At the r²SCAN+rVV10 level, MnGa2 (space group No. 65) shows a net magnetic moment of 0.00 μB/atom. At the hybrid DFT (HSE06) level, spinel CdSc2S4 shows a computed band gap of 1.96 eV. In the lab, it shows an optical gap of 2.3 eV (spinel, optical absorption). According to hybrid DFT (HSE06), NaSr2LaSe4 (space group No. 65) has a computed band gap of 2.95 eV. According to hybrid DFT (HSE06), LuCd2NbO6 (space group R3) has a volume of 12.9 Å³/atom. At the TASK level, ordered Cs0.5Na1.5ThF6 (space group No. 146) shows a computed excess of the least direct gap over the band gap in TASK of 0.08 eV. According to r²SCAN+rVV10, ordered Hg0.5Cd0.5Te (space group No. 19) has a computed least direct gap of 0.92 eV. According to DFT (r2SCAN), KBa4Sb3O (space group No. 140) has a net magnetic moment of 0.00 μB/atom. According to DFT (r2SCAN), CaSiF6 (space group No. 225) has a density of 2.48 g/cm³ and a cohesive energy of 5.27 eV/atom. Experimentally, CaSiF6 (phase not stated) has a density of 2.66 g/cm³ (291 K). At the r²SCAN+U level, Co2O3 (space group R-3c) shows a scattering efficiency of the strongest Raman line above 50 cm⁻¹ of 3238.6 10⁻⁹ per cm and steradian, a scattering efficiency of all the Raman lines above 50 cm⁻¹, longitudinal ones aside of 10431.8 10⁻⁹ per cm and steradian, a share of the strongest Raman line in the spectrum's area of 31 % and a highest vibration at Γ, without the longitudinal shift of 714 cm⁻¹. At the r²SCAN+rVV10 level, KOH·2H2O (space group No. 129) shows a computed band gap of 5.30 eV. At the PBE0 level, KMnO2 (space group No. 31) shows a net magnetic moment of 0.00 μB/atom. According to DFT (r2SCAN), Er2NiSb2 (space group R3m) (remark: 4f moments left out) has a net magnetic moment of 0.00 μB/atom.